Computed values

formula & symmetry & functional & remark & ΔHf [eV atom⁻¹] \\
\hline
trigonal Cu2InAlO4 & #162 & r²SCAN & doubtful: it includes the strain energy of another functional's geometry & -1.78 \\